{"formula": "KCdSbCl6", "sg": "P312", "xc": "r2SCAN+rVV10", "energy offset between the first and second valence bands [eV]": 1.11}